First-principles data

Within SevenNet-l3i5+D3(BJ) (machine-learned potential), Bi₂SSeTe (space group R3m) ((0001) biaxial strain, ε = +0.5%) is found to have an energy relative to the unstrained structure of 0.269 meV/atom and an average in-plane stress (tensile positive) of 0.298 GPa.
wurtzite GaAs (space group P6₃mc) ((0001) biaxial strain, ε = +0.75%) was studied in PET-OMAD-S (machine-learned potential), where its energy relative to the unstrained structure equals 1.216 meV/atom and its average in-plane stress (tensile positive) equals 1.126 GPa.
Within PET-MAD-S 1.6 (machine-learned potential), TiO₂-II (space group Pbcn) ((100) biaxial strain, ε = +2%) is found to have an energy relative to the unstrained structure of 6.956 meV/atom and an average in-plane stress (tensile positive) of 5.547 GPa.
Within r2SCAN, a sheet of Pb2SSe (+2% uniaxial strain in its plane, at right angles to a shortest lattice vector) is found to have an energy relative to the unstrained structure of 1.227 meV/atom and a uniaxial membrane stress (negative in compression) of 0.426 N/m.
Within PBE, the zirconium titanium oxide ZrTi₃O₈ (space group C222) ((010) biaxial strain, ε = +0.8%) is found to have an energy relative to the unstrained structure of 1.254 meV/atom and an average in-plane stress (tensile positive) of 2.004 GPa.
Within PET-OMAD-S (machine-learned potential), Sn₂Si₃Ge₅ (space group R3m) (+0.75% axial strain in the [0001] direction) is found to have an energy relative to the unstrained structure of 0.449 meV/atom and a uniaxial stress σ (positive in tension) of 0.781 GPa.
Within rigid-ion Morse (force field), Ba₂SrCaTi₄O₁₂ (space group I4/mmm) ((110) in-plane biaxial strain of -3%, no out-of-plane cell relaxation) is found to have an energy relative to the unstrained structure of 30.67 meV/atom and an average in-plane stress (tensile positive) of -14.36 GPa.
Sc4In3N7 (space group C2/m) (+1% uniaxial strain along [010]) was studied in SevenNet-l3i5 (machine-learned potential), where its energy relative to the unstrained structure equals 0.919 meV/atom and its uniaxial stress σ (positive in tension) equals 2.380 GPa.
the magnesium iodide MgI₂ (space group R-3m) ((0001) in-plane biaxial strain of -2.4%, no out-of-plane cell relaxation) was studied in PBE+D4, where its energy relative to the unstrained structure equals 8.255 meV/atom and its average in-plane stress (tensile positive) equals -1.718 GPa.
ZnAl₂O₄ spinel ((001) biaxial strain, ε = -1.5%) was studied in MACE-MPA-0 (machine-learned potential), where its energy relative to the unstrained structure equals 3.782 meV/atom and its average in-plane stress (tensile positive) equals -4.205 GPa.
Within PET-MAD-S 1.6 (machine-learned potential), Mg₃SeTe₂ (space group Imm2) (-1.5% axial strain in the [100] direction) is found to have an energy relative to the unstrained structure of 0.987 meV/atom and a uniaxial stress σ (positive in tension) of -0.667 GPa.
Within PBE, a two-dimensional (2D) nanosheet of In₆Se₅S (biaxial in-plane strain ε = -1%) is found to have an energy relative to the unstrained structure of 1.532 meV/atom and an average in-plane stress (tensile positive) of -0.674 N/m.
Within PBE, TlO₄Cl (space group F-43m) ((110) biaxial strain, ε = +1.5%) is found to have an energy relative to the unstrained structure of 0.114 meV/atom and an average in-plane stress (tensile positive) of 0.258 GPa.
Within PBEsol, a two-dimensional (2D) nanosheet of WMoSe₃Te (uniaxial Δa/a_0 = -0.75%, with a the shortest lattice vector) is found to have an energy relative to the unstrained structure of 0.726 meV/atom and a uniaxial membrane stress (negative in compression) of -0.872 N/m.
Within CHGNet 0.3.0 (machine-learned potential), the indium gallium oxide InGaO₃ (space group R-3) ((0001) biaxial strain, ε = +0.5%) is found to have an energy relative to the unstrained structure of 0.439 meV/atom and an average in-plane stress (tensile positive) of 1.238 GPa.
Within GFN1-xTB (tight binding), the indium gallium scandium nitride InGa₂ScN₄ (space group P-42m) (+2% axial strain in the [100] direction) is found to have an energy relative to the unstrained structure of 1.173 meV/atom and a uniaxial stress σ (positive in tension) of 1.607 GPa.
Within PBE+D3(BJ), PbSiP2 (space group P3m1) (-0.8% biaxial strain in the (0001) plane) is found to have an energy relative to the unstrained structure of 1.404 meV/atom and an average in-plane stress (tensile positive) of -1.093 GPa.
Within PBEsol, the hafnium titanium oxide HfTi₃O₈ (space group Pmmm) (+1.6% axial strain in the [010] direction) is found to have an energy relative to the unstrained structure of 3.101 meV/atom and a uniaxial stress σ (positive in tension) of 6.028 GPa.
the zirconium tungsten molybdenum nitride ZrWMo₂N₄ (space group P-3m1) ((11-20) biaxial strain, ε = -0.5%) was studied in SevenNet-l3i5 (machine-learned potential), where its energy relative to the unstrained structure equals 0.781 meV/atom and its average in-plane stress (tensile positive) equals -2.287 GPa.
Within PET-OMAD-S+D3(BJ) (machine-learned potential), rutile MgF₂ ((001) biaxial strain, ε = -2.4%) is found to have an energy relative to the unstrained structure of 7.769 meV/atom and an average in-plane stress (tensile positive) of -4.941 GPa.
Within Stillinger-Weber (force field), cubic ZnS ((001) biaxial strain, ε = -2.4%) is found to have an energy relative to the unstrained structure of 7.793 meV/atom and an average in-plane stress (tensile positive) of -2.985 GPa.
Within PET-OMat-S (machine-learned potential), PdNiGeSi (space group Pmc2₁) (-1.2% axial strain in the [100] direction) is found to have an energy relative to the unstrained structure of 0.489 meV/atom and a uniaxial stress σ (positive in tension) of -0.810 GPa.
Within GFN1-xTB (tight binding), a two-dimensional (2D) nanosheet of molybdenum selenide MoSe₂ (+2% in-plane uniaxial strain perpendicular to the shortest lattice vector, other dimensions fixed) is found to have an energy relative to the unstrained structure of 3.037 meV/atom and a uniaxial membrane stress (negative in compression) of 1.454 N/m.
the tin lead selenide SnPbSe₂ (space group R-3m) ((10-10) biaxial strain, ε = -3.6%) was studied in r2SCAN, where its energy relative to the unstrained structure equals 20.70 meV/atom and its average in-plane stress (tensile positive) equals -3.341 GPa.